Simulation summary

Crystal; Theory; C-H bond length in the transition state (breaking bond) [Å]; Absolute value of the transition-state imaginary frequency, frozen slab [cm-1]; net Bader charge of the adsorbate at the transition state [e]; Zero-point energy correction to the forward activation energy [eV]
H-transfer step from adsorbed CH2CCH to the Ru(10-11) surface, CH2CCH* → CHCCH* + H*; rev-vdW-DF2; 1.57; 897; -0.75; -0.13